DFT results

W4SO7 (space group R3, No. 146) | vdW-DF2 | electronic DOS in a window of about ±0.4 eV centered on the Fermi energy: 0.642 states/eV per atom